Simulation summary

At the PBE level, hexagonal MgMn6Ga3As3 [P-6m2] shows an average DOS within approximately ±0.4 eV of the Fermi level of 0.584 states/eV per atom, a spin polarization P close to the Fermi level of -15.36 % and a max. atomic spin moment m_s of 2.221 Bohr magnetons. According to LDA, diamond-cubic Ge [Fd-3m] has an average DOS within approximately ±0.4 eV of the Fermi level of 0.039 states/eV per atom, a G_H of 49.81 GPa, a Hill-averaged Young's modulus of 121.7 GPa, a C11 of 121.8 GPa, a C12 of 48.29 GPa and a C44 of 61.09 GPa. When Ge (Fd-3m) is measured, the shear modulus is 54.8 GPa, the Young's modulus is 141 GPa (single crystal), the C11 is 128.35 GPa (single crystal, 298 K), the C12 is 48.3 GPa (single crystal, 298 K) and the C44 is 68.3 GPa (single crystal, 300 K). At the PBE level, a neutral Ge-on-Sn antisite (site 2 of 2) in SnGe2 [P3m1] (24-atom cell) shows an average DOS within approximately ±0.4 eV of the Fermi level of 0.098 states/eV per atom. According to optB88-vdW, a neutral niobium vacancy defect in tetragonal NbWAl6 [P4/mmm] (32-atom supercell) (remark: doubtful: the average over energy may be far from the value at the Fermi level itself, and can even change the other way) has an average DOS within approximately ±0.4 eV of the Fermi level of 0.388 states/eV per atom. According to LDA, a gold atom occupying a silver lattice site in cubic MgAg2Al [Fm-3m] (substitution level 1/16) has an average DOS within approximately ±0.4 eV of the Fermi level of 0.247 states/eV per atom. At the r2SCAN level, a neutral phosphorus vacancy defect (8-fold site) in tetragonal Cu4TiP2As2 [P4/mmm] (36-atom supercell) shows an average DOS within approximately ±0.4 eV of the Fermi level of 0.393 states/eV per atom. According to PBE, a sulfur atom occupying a boron lattice site in tetragonal YB2C2 [P4/mbm] (substitution level 1/16) has an average DOS within approximately ±0.4 eV of the Fermi level of 0.182 states/eV per atom. According to optB88-vdW, rhombohedral ZrTaB2 [R-3m] has an average DOS within approximately ±0.4 eV of the Fermi level of 0.347 states/eV per atom.